1. clean GaN(10-10) surface, neutral O atom on N's site, cell cross-section 1.32 nm² parallel to the surface: r²SCAN+rVV10 (remark: the reference has a trapped carrier, so it depends on that one's depth) Bader charge of the O atom (in the top atomic layer) -1.33 e, Bader charge of the O atom (in the second atomic layer) -1.34 e, Bader charge of the O atom (in the fourth atomic layer) -1.35 e, Bader charge of the O atom (in the sixth atomic layer) -1.35 e